DFT (PBEsol) gives BaPd2As2 (P4/mmm) a volume of 21.2 Å³ per atom.

DFT (PBE) predicts that NbInS2 (P-6m2) has a calculated bandgap of 0.00 eV.

PBEsol0 predicts that ScYN2 (P4/mmm) has a calculated bandgap of 1.63 eV.

DFT (PBEsol) predicts that Co2NiSi6 (I4/mmm) (remark: without LO-TO splitting) has a highest phonon wavenumber at q = 0 (without LO–TO splitting) of 414 1/cm.

r2SCAN+D3(BJ) predicts that HfMoS4 (P-6m2, No. 187) has a density of 5.625 g cm⁻³, a mean nearest-neighbour (NN) spacing of 2.475 Å, a unit-cell edge length a of 3.343 Å, a length of lattice vector c of 12.28 Å and an average distance from the Hf site to its 6 nearest neighbors of 2.504 Å.

r2SCAN+rVV10 gives InGaS2 (P-6m2, No. 187) (+3% (0001) biaxial strain) an elastic strain energy of 14.89 meV atom⁻¹ and a mean in-plane normal stress in the tension-positive convention of 3.246 GPa.

PET-OMat-S (machine-learned potential) predicts that Cs2AgCrCl6 (P-3m1) (+2% uniaxial strain along [11-20]) has a volume of 31.7 Å³ per atom.

DFT (PBE) predicts that GaAl3S6 (R3, No. 146) has a calculated smallest direct gap of 2.077 eV.

DFT (PBEsol) gives Ti3CoPd2Ge3 (Amm2, No. 38) an electronic DOS in a window of about ±0.2 eV centered on the Fermi energy of 0.780 states/eV per atom.

PET-OMAD-S+D3(BJ) (machine-learned potential) predicts that HfSSe (P3m1, No. 156) (+1.5% strain along the [1-100] axis, no transverse cell relaxation) has a min. optical phonon freq. at Γ (imag. as negative) of 112.0 1/cm.

DFT (PBE) gives Cd2HfTiO6 (I4/m, No. 87) a hole effective mass (harmonic mean over directions) of 2.493 m_e.

DFT (PBE) predicts that antifluorite dirubidium selenide (+0.8% (110) biaxial strain) has an ε(0) of 6.5.